Computed values

BiPa2S6(2-1-11) surface in P-3, No. 147 by r2SCAN+rVV10 → surface energy 0.7 J/m²
Ir2WO6(11-1) surface in P2/c, No. 13 by r²SCAN → surface energy 1.7 J/m²